As substituting for Te (next to 2 Cd, 1 Mg and 1 Zn) in Mg2CdZnTe4 (Cm) (1 in 16) was studied in optPBE-vdW, where its calculated widest gap near the Fermi level equals 1.306 eV and its calculated gap between filled and empty levels equals 0.000 eV.
A neutral B interstitial in Zr6CoAs2 (P31m) (27-atom cell, from the pure elements) was studied in HSE06 (remark: doubtful: it includes the strain energy of another functional's geometry), where its formation energy equals -0.22 eV.
Within r²SCAN+SOC, a (0 1 0) slab of Hf-Zn compound Hf₅Zn (Cmmm) (film thickness 19.4 Å) is found to have a work function of 3.88 eV.
the Ta-Ni-Pd-Al compound TaNi₃Pd₃Al (Fmm2) was studied in PET-OMat-S (machine-learned potential), where its volume equals 13.6 Å³/atom.
Within r²SCAN, a Se dopant on a Mo site (SeMo) in MoAs₂ (molybdenum arsenide) (C2/m) (substitution level 1/12) is found to have a lattice constant a of 9.172 Å, a lattice constant b of 3.432 Å, a lattice constant c of 7.657 Å, a mean distance from the doped site to its 11 nearest neighbours of 3.065 Å and a change in volume per atom of 2.886 %.
Within HSE12, the Sc-Rh-Ga compound Sc₅RhGa₄ (P4/mmm) is found to have a calculated band gap of 0.00 eV.
Within PET-OMAD-S (machine-learned potential), Ti₂Mo₃Si₄ (titanium molybdenum silicide) (P2₁/c) is found to have a volume of 14.5 Å³/atom.
Li₂TeI₆ (R3̄) was studied in MGGAC, where its calculated smallest direct gap equals 2.587 eV.
A neutral Sc-on-Zn antisite in ScPtZn (Cmcm) (36-atom cell) was studied in r²SCAN, where its mean outward shift of the defect site's first shell of neighbours equals 0.057 Å and its largest shift of a host atom equals 0.126 Å.
Within HSE06, the Pt-Ni-Ga compound Pt₄Ni₃Ga (I4/mmm) is found to have a calculated band gap of 0.00 eV.
Zr₃Ti₄As₄ (zirconium titanium arsenide) (Immm) was studied in HSE06, where its density of states within about 0.4 eV of the Fermi level equals 0.431 states/eV per atom.
In₂AsSb (P4̄m2) was studied in GGA-PBEsol, where its volume equals 31.4 Å³/atom.
Within HSE06, a neutral vacancy on the O sublattice (VO) in Sr₃InO (strontium indium oxide) (Pmma) (pure-element reservoirs, 30-atom supercell) (remark: doubtful: it includes the strain energy of another functional's geometry) is found to have a formation energy of 5.29 eV.
A (1 0 0) slab of Ba-La-Rh compound Ba₂LaRh (P4/nmm) (film thickness 12.3 Å) was studied in LDA (remark: doubtful: it includes the strain energy of another functional's geometry), where its surface energy equals 0.62 J/m2.
A neutral vacancy on the O sublattice (VO) (site 4 of 4) in Lu₂TaNbO₈ (lutetium tantalum niobium oxide) (P2) (pure-element reservoirs, 24-atom supercell) was studied in r²SCAN+D3(BJ) (remark: doubtful: it includes the strain energy of another functional's geometry), where its formation energy equals 6.73 eV.
SrCaZn2Si2 (P-3m1) was studied in BEEF-vdW, where its density of states within about 0.2 eV of the Fermi level equals 0.216 states/eV per atom.
A (1 1 0) slab of Zr-Ga compound Zr₃Ga₇ (C2/m) (film thickness 7.7 Å) was studied in r²SCAN, where its density of states within about 0.2 eV of the Fermi level equals 0.368 states/eV per atom.
FePt5 (P-62m) was studied in r²SCAN, where its volume equals 15.0 Å³/atom.
CaPtGe (P213) was studied in r²SCAN, where its density of states within about 0.4 eV of the Fermi level equals 0.279 states/eV per atom.
Neutral interstitial C (Cᵢ) in Sr-Ca-Zn compound Sr₃Ca₄Zn (P4/mmm) (pure-element reservoirs, 32-atom supercell) was studied in GGA-PBEsol, where its formation energy equals 0.75 eV.
A (1 0 0) slab of Li₂TlMnBr₆ (lithium thallium manganese bromide) (P1̄) (film thickness 10.4 Å) was studied in GGA-PBEsol, where its magnetic moment equals 0.40 μB/atom.
Within HSE06, a (101̄0) slab of Mg-Mn-Ga compound Mg₆MnGa₂ (P6̄2m) (film thickness 13.9 Å) (remark: not the ground state; doubtful) is found to have a spin polarisation near the Fermi level of -8.03 %.
the (112̄0) PtSbSe surface (P3m1) (film thickness 7.8 Å) was studied in r²SCAN, where its density of states within about 0.2 eV of the Fermi level equals 0.277 states/eV per atom.
Within PET-OMat-S (machine-learned potential), a Li dopant on a Zn site (LiZn) in Sc-Zn-Al compound Sc₃ZnAl₂ (P4/mmm) (substitution level 1/4) is found to have a substitution energy of 0.81 eV.